Calculated properties

Crystal; Space group; Method; ΔE_mix vs. F4̄3m AlAs and F4̄3m AlP [meV per atom]
ordered AlAs₀.₅P₀.₅; P4̄m2; LDA; 5.505